Computed values

compound & space group & case & theory & remark & surface formation energy [J m⁻²] \\
\hline
(110) Ca2Ge3O8 surface & C2/m & thickness t = 5.1 Å & HSE06 & - & 0.8 \\
(100) Cu3Au surface & I4/mmm & thickness t = 3.7 Å & HSE06 & doubtful: it includes the strain energy of another functional's geometry & 1.3 \\
(11-20) AlZnCu2Sc4 surface & R-3m & thickness t = 11.6 Å & PBEsol & - & 1.4 \\
CaMnOS & Cmc21 & (100) surface, 5.6 Å film & HSE06 & not the ground state & 0.9 \\
HfZr3S6 & C2/m & (010) surface, 21.3 Å film & r2SCAN+SOC & doubtful: it includes the strain energy of another functional's geometry & 0.7 \\
(11-20) TiZrHf2N4 surface & R-3m & thickness t = 4.7 Å & r2SCAN & - & 3.0 \\
NaBaHgBi & F-43m & (110) surface, 8.5 Å film & r2SCAN+SOC & doubtful: it includes the strain energy of another functional's geometry & 0.4 \\
MgY2Te4 & C2/m & (010) surface, 4.3 Å film & SCAN+rVV10 & doubtful: it includes the strain energy of another functional's geometry & 0.4 \\
(11-20) TlY2CsSe4 surface & P-6m2 & thickness t = 4.1 Å & SevenNet-l3i5 (machine-learned potential) & - & 0.3 \\
Zr3Ti2Ag & P4/mmm & (110) surface, 6.5 Å film & WC & doubtful: it includes the strain energy of another functional's geometry & 1.7 \\
half-Heusler HfPtPb & F-43m & (110) surface, 11.3 Å film & r2SCAN+SOC & doubtful: it includes the strain energy of another functional's geometry & 1.6 \\
(110) Al2SiSe surface & I-42d & thickness t = 10.1 Å & r2SCAN+D3(BJ) & doubtful: it includes the strain energy of another functional's geometry & 0.9 \\